Task: estimate the PBE result for Sc4CuIn3 in Im-3m.
Answer: density ρ 5.67 g/cm3, E_hull (compound itself excluded from the hull) 56 meV atom⁻¹, cohesive energy per atom 3.73 eV atom⁻¹ and N(EF) 0.96 per eV per atom